Compound; Symmetry; System; Functional; Specific surface energy [J/m^2]
SnZnO2(010); Pm; film thickness 15.3 Å; DFT-PBEsol; 0.61